Calculated properties

[r²SCAN with HSE06 band edges] PtY on hafnium oxide (remark: a learned potential made the glass; doubtful): hole barrier = 4.41 eV
[r²SCAN with HSE06 band edges] Ti3Sb on alumina (remark: a learned potential made the glass; doubtful): hole barrier = 4.71 eV
[r²SCAN with hybrid band edges] amorphous Ca0.6Ta0.4O1.6 on GaN (remark: a learned potential made the glass): hole barrier = 1.49 eV
[r²SCAN with hybrid band edges] amorphous Hf0.8In0.2O1.9 on GaN (remark: a learned potential made the glass): hole barrier = 1.19 eV
[r²SCAN with HSE06 band edges] Zr3Ti on silica (remark: a learned potential made the glass; doubtful): hole barrier = 5.69 eV
[r²SCAN with HSE06 band edges] Rh3Mo on hafnium oxide (remark: a learned potential made the glass; doubtful): hole barrier = 3.46 eV
[r²SCAN with HSE06 band edges] Pt3Si on hafnium oxide (remark: a learned potential made the glass; doubtful): hole barrier = 3.04 eV
[r²SCAN with HSE06 band edges] RhTa on amorphous HfO2 (remark: a learned potential made the glass; doubtful): hole barrier = 3.91 eV